monoclinic Mo3Al8 [C2/m], substitutional germanium impurity at the aluminum site (Ge_{Al}) (site 1 of 4), 1 out of 24; r2SCAN; lattice parameter a 9.153 Å; unit-cell edge length b 3.643 Å; length of lattice vector c 10.02 Å; average distance from the dopant site to its 12 nearest neighbors 2.772 Å; change in average atomic volume -0.012 %
2H-tungsten ditelluride; rev-vdW-DF2; lattice parameter a 3.550 Å; length of lattice vector c 14.12 Å; density ρ 9.464 g/cm3; ⟨d_NN⟩ 2.743 Å; average spacing between neighboring layers 7.059 Å [measured: WTe2 (orthorhombic, Pmn21): density = 9.49 g/cm³]
rhombohedral ordered Mg0.5Cd0.5Te [R3m], substitutional arsenic impurity at the tellurium site (As_{Te}) (next to 3 Cd and 1 Mg), in-plane biaxial strain of +0.75%, (0001) orientation (pseudocubic {111}), 1-in-14 substitution; PBEsol; lattice parameter a 4.613 Å; length of lattice vector c 22.01 Å; average distance from the dopant site to its 4 nearest neighbors 2.595 Å; change in average atomic volume -0.846 %
trigonal ordered Sn0.375Si0.125Ge0.5 [P3m1], substitutional aluminum impurity at the silicon site (Al_{Si}), 1 out of 4; PBE; lattice parameter a 4.290 Å; length of lattice vector c 14.11 Å; average distance from the dopant site to its 4 nearest neighbors 2.599 Å; change in average atomic volume 0.602 %
BC2N [P2221], S substituting for N, 25% S; PBE; lattice parameter a 3.772 Å; unit-cell edge length b 3.750 Å; length of lattice vector c 3.777 Å; average distance from the dopant site to its 4 nearest neighbors 1.795 Å; change in average atomic volume 12.64 %
orthorhombic Rb2Al2As2O7 [Imm2], substitutional nitrogen impurity at the oxygen site (N_{O}) (3-fold site), 14.3% N-doped; r2SCAN; lattice parameter a 5.455 Å; unit-cell edge length b 9.711 Å; length of lattice vector c 9.016 Å; average distance from the dopant site to its 2 nearest neighbors 1.840 Å; change in average atomic volume 2.459 %
Li3FeN2 [C2/c]; PBE; lattice parameter a 6.686 Å; unit-cell edge length b 9.508 Å; length of lattice vector c 4.657 Å
Pt3Se4Te2 [P3m1], As substituting for Te (site 1 of 2), 1 in 8; PBE+D3(BJ); lattice parameter a 3.860 Å; length of lattice vector c 14.56 Å; average distance from the dopant site to its 3 nearest neighbors 2.524 Å; change in average atomic volume -1.048 %